Computed values

* BaP4Te2 (space group Pnma): r2SCAN hole Fröhlich polaron binding energy 12 meV, electron polaron binding energy (Fröhlich model) 11 meV
* Sr3Te2S (space group P-3m1), absolute temperature 600 K: r2SCAN+rVV10 cubic anharmonic force as a percentage of the harmonic force at classical thermal displacements 28, 4ph percentage of the scattering rate of heat-carrying modes 15, coherence contribution to lattice thermal conductivity in percent 8